compound; space group; theory; calculated band gap Eg [eV]
Cu2Na2Se4Ti; Pm, no. 6; DFT (PBE); 1.37
BBe2LiO4; Pc, no. 7; HSE06 hybrid DFT; 9.29